DFT results

monoclinic AuScBaSe3 in P2_1/m, (010) slab, d_slab = 4.1 Å by r2SCAN meta-GGA => surface energy γ 0.38 J/m²
TiSi2-type Al2Ru, (010) slab, d_slab = 12.0 Å by HSE06 hybrid DFT (remark: doubtful: it includes the strain energy of another functional's geometry) => surface energy γ 2.72 J/m²
monoclinic Ga4SiO8 in C2/m, (001) slab, d_slab = 15.1 Å by MACE-MPA-0 (machine-learned potential) => surface energy γ 1.20 J/m²
orthorhombic Sn2BaO3 in Imma, (001) slab, d_slab = 5.1 Å by SevenNet-0+D3(BJ) (machine-learned potential) => surface energy γ 0.27 J/m²
orthorhombic ScY2N3 in Immm, (010) slab, d_slab = 7.1 Å by MACE-MPA-0 (machine-learned potential) => surface energy γ 1.13 J/m²
monoclinic In3ScY2Se6 in C2/m, (010) slab, d_slab = 6.0 Å by HISS (remark: doubtful: it includes the strain energy of another functional's geometry) => surface energy γ 0.74 J/m²
rhombohedral CoRh3Ru3 in R3m, (11-20) slab, d_slab = 4.0 Å by SOGGA (remark: doubtful: it includes the strain energy of another functional's geometry) => surface energy γ 3.11 J/m²
tetragonal AlPt2Hf2Sb in I-42d, (110) slab, d_slab = 4.4 Å by MACE-MPA-0+D3(BJ) (machine-learned potential) => surface energy γ 1.89 J/m²
monoclinic Ga2Pd6Sc in C2/m, (010) slab, d_slab = 9.0 Å by PET-OMat-S (machine-learned potential) (remark: doubtful: the cells may differ in a second way, such as a distortion that only some of them made, so their differences needn't come from the stated change) => surface energy γ 0.99 J/m²
monoclinic Co2Ir in C2/m, (001) slab, d_slab = 5.8 Å by GAM => surface energy γ 2.36 J/m²
tetragonal GaPt2SrGe in P4/nmm, (100) slab, d_slab = 6.5 Å by PET-OMat-S (machine-learned potential) => surface energy γ 0.74 J/m²
Ca2AsH in P4/nmm, (100) surface, 6.5 Å film by DFT-LDA (remark: doubtful: it includes the strain energy of another functional's geometry) => surface energy γ 0.84 J/m²
tetragonal SnIn2ZnSr in I4mm, (100) slab, d_slab = 9.5 Å by r2SCAN meta-GGA => surface energy γ 0.57 J/m²
orthorhombic Sc2YLaO6 in Pmn2_1, (010) slab, d_slab = 11.5 Å by MACE-MPA-0 (machine-learned potential) => surface energy γ 1.09 J/m²
Ta2Mo2CN in P-3m1, (11-20) surface, 9.3 Å film by DFT-LDA (remark: doubtful: it includes the strain energy of another functional's geometry) => surface energy γ 3.14 J/m²
HfTi2Ga2 in P4/mbm, (100) surface, 14.4 Å film by SG4 (remark: doubtful: it includes the strain energy of another functional's geometry) => surface energy γ 2.31 J/m²
Ti4Al5 in I4/mmm, (110) surface, 12.2 Å film by OFR2 (remark: doubtful: it includes the strain energy of another functional's geometry) => surface energy γ 1.95 J/m²
orthorhombic NiPd2Te2 in Ibam, (010) slab, d_slab = 11.3 Å by r2SCAN meta-GGA => surface energy γ 0.18 J/m²
trigonal Mo4W3Ta2 in P-3m1, (11-20) slab, d_slab = 4.5 Å by r2SCAN+SOC (remark: doubtful: it includes the strain energy of another functional's geometry) => surface energy γ 3.11 J/m²
tetragonal Zn3Pd in I4/mmm, (100) slab, d_slab = 3.8 Å by HSE06 hybrid DFT (remark: doubtful: it includes the strain energy of another functional's geometry) => surface energy γ 1.11 J/m²
orthorhombic Ag3Pd5 in Fmmm, (110) slab, d_slab = 11.4 Å by r2SCAN meta-GGA => surface energy γ 1.28 J/m²
rhombohedral SnY2C in R-3m, (11-20) slab, d_slab = 3.6 Å by DFT-LDA (remark: doubtful: it includes the strain energy of another functional's geometry) => surface energy γ 1.21 J/m²
monoclinic ZnCa5O6 in C2/m, (010) slab, d_slab = 5.0 Å by PBEsol+U (remark: doubtful: it includes the strain energy of another functional's geometry) => surface energy γ 1.61 J/m²
orthorhombic CrCoAs2 in Pmn2_1, (010) slab, d_slab = 10.7 Å by MACE-MPA-0 (machine-learned potential) => surface energy γ 1.50 J/m²